First-principles data

We ran DFT (PBEsol) on InAl2P2As (P63mc, No. 186) and found that its formation energy is -0.4 eV/atom.

When YBiO3 (R-3) is calculated with MS1 (remark: doubtful: it includes the strain energy of another functional's geometry), the formation energy is -2.4 eV/atom.

When La2AuGe (P4/mmm, No. 123) is calculated with r2SCAN meta-GGA, the formation energy is -0.8 eV/atom.

When sodium bismuth tungstate (C2/m, No. 12) is calculated with DFT (PBEsol), the formation energy is -2.1 eV/atom.